DFT results

When the tetragonal Ti4NbGa3 (101) surface (space group I4/mcm) (6.7 Å film) is calculated with PBEsol, the net moment is 0.19 μB/atom.

When the monoclinic Fe2P2O7 (010) surface (space group P21/c) (9.8 Å film) is calculated with PBEsol, the net moment is 0.73 μB/atom.

When a thin film exposing the (11-20) face of NaTiS2 (about 10 Å thick, with Li for the outermost Na) is calculated with r2SCAN, the net moment is 0.19 μB/atom.

When tetragonal CoPt4Ni4 (space group I4/mmm) is calculated with HISS, the net moment is 0.83 μB/atom.

We ran PBEsol on tetragonal CrPd4 (space group I4/m) (remark: not the ground state) and found that its net moment is 0.61 μB/atom.

We ran PBEsol on cubic Mn4Rh3AuSb4 (space group P-43m) and found that its net moment is 1.20 μB/atom.

We ran r2SCAN on the inverse Heusler Mn2FeGa (110) surface (space group F-43m) (8.0 Å film) and found that its net moment is 2.06 μB/atom.

When a (001) film of Ti2Co7 (about 12 Å thick, with Ni for the outermost Co) is calculated with PBEsol, the net moment is 0.61 μB/atom.

When orthorhombic Cr5Fe3 (space group Cmmm) is calculated with TASK, the net moment is 0.91 μB/atom.

We ran HSE06 on a (11-20) film of Co3Cu (about 7 Å thick ({110} on the underlying cubic axes), with Pt for the outermost Cu) and found that its net moment is 1.49 μB/atom.

When Co5Si (space group P4/mmm) is calculated with r2SCAN, the net moment is 1.23 μB/atom.

We ran PBEsol on monoclinic MnFe7B8 (space group Cm) and found that its net moment is 0.61 μB/atom.

When the tetragonal Mn3Fe (100) surface (space group I4/mmm) (3.5 Å film) is calculated with r2SCAN, the net moment is 3.54 μB/atom.

When a thin film exposing the (100) face of Sr2NiO3Cl (about 8 Å thick) is calculated with LDA, the net moment is 0.15 μB/atom.

When the monoclinic La3Co2Ni4 (010) surface (space group C2/m) (5.9 Å film) is calculated with r2SCAN, the net moment is 0.43 μB/atom.

When the monoclinic SrCuMnSe3 (010) surface (space group P21/m) (7.8 Å film) is calculated with BEEF-vdW, the net moment is 0.67 μB/atom.

We ran mBEEF on OsHCl6 (space group C2/m) and found that its net moment is 0.38 μB/atom.

When tetragonal Ti6Fe2Co3Ir (space group I4mm) is calculated with r2SCAN (remark: doubtful), the net moment is 0.29 μB/atom.

We ran r2SCAN+rVV10 on the (110) surface of Fe4Pt (space group I4/m) (4.6 Å film) and found that its net moment is 2.64 μB/atom.

When the (10-10) surface of MnAl5 (space group P6322) (4.1 Å film) is calculated with PBEsol, the net moment is 0.39 μB/atom.

We ran r2SCAN+SOC on the hexagonal Co2PdNi (11-20) surface (space group P-6m2) (3.8 Å film) and found that its net moment is 1.32 μB/atom.

We ran HSE06 on tetragonal Sr2NiO4 (space group I4/mmm) and found that its net moment is 0.02 μB/atom.

We ran PBEsol on the (100) surface of Sr2Cu2CoO2S2 (space group I4/mmm) (7.6 Å film) and found that its net moment is 0.26 μB/atom.

We ran PBEsol on the tetragonal CoPt4Zn (110) surface (space group P4/mmm) (5.8 Å film) and found that its net moment is 0.47 μB/atom.

We ran PBEsol on the tetragonal VRh2Ga (100) surface (space group I4/mmm) (5.9 Å film) and found that its net moment is 0.24 μB/atom.

We ran rev-vdW-DF2 on a (100) film of SrScSn (about 7 Å thick (on the ordered crystal's own axes), with Mn for the outermost Sc) and found that its net moment is 0.87 μB/atom.

We ran rMS-RPBEl on the cubic Ti2FeIr (110) surface (space group Fm-3m) (4.3 Å film) (remark: doubtful) and found that its net moment is 0.10 μB/atom.

We ran HSE06 on the (010) surface of Rb2NaMnO4 (space group P21/m) (14.9 Å film) and found that its net moment is 0.25 μB/atom.

When the D022 VPt3 (100) surface (3.8 Å film) is calculated with PBEsol, the net moment is 0.18 μB/atom.

When a (001) film of CrAl12 (about 8 Å thick) is calculated with HSE06, the net moment is 0.15 μB/atom.

When the (100) surface of Pu2Rh2In (space group P4/mbm) (3.7 Å film) is calculated with optB86b-vdW+SOC, the net moment is 1.93 μB/atom.

We ran LDA on a sheet of MnS2 (space group P63mc) (1 layer) and found that its net moment is 0.89 μB/atom.